Calculated properties

gaseous S(NEtMe)2, name: bis(ethylmethylamido)sulfur
functional: ωB97X-D3(BJ)
net atomic charge of sulfur in the Hirshfeld scheme: 0.07 e
Hirshfeld charge on each ethylmethylamido ligand: -0.03 e